First-principles data

[DFT-LDA] AsITe (No. 11), neutral As-site vacancy, 24 atoms/cell: calculated widest band gap in the vicinity of the Fermi level = 0.822 eV, calculated ε(lowest unoccupied) − ε(highest occupied) = 0.000 eV